a free-standing (111) film of 2 cation layers cut from cubic P-43m HfO2 (bare) was studied in PBEsol on r2SCAN+rVV10 geometries (remark: not checked against measurements; the film left that phase as it relaxed, and what it became depends on the search), where its slab energy in excess of the bulk crystal divided by the total area of both surfaces equals 1.120 J/m², its energy with respect to the bulk monoclinic (P21/c) phase equals 931.5 meV per cation and its absolute vacuum-level difference between the two surfaces equals 0.00 eV.